First-principles data

compound; space group; case; functional; change of the cell's net moment with one Zn atom added [μB]
CNb₃Si; Cmcm; Zn in an interstitial position; r²SCAN; 0.00
N₅Zr₄; C2/m; Zn in an interstitial position; r²SCAN; 0.00